Co8BC3 [C2/m] by HSE (remark: doubtful: the cell and its end members may not have kept one structure) => enthalpy of mixing ΔH_mix from the Pnnm end members Co2C and Co2B -141.1 meV atom⁻¹
Co4BC [Fdd2] by HSE (remark: doubtful: the cell and its end members may not have kept one structure) => enthalpy of mixing ΔH_mix from the Pnnm end members Co2C and Co2B 174.1 meV atom⁻¹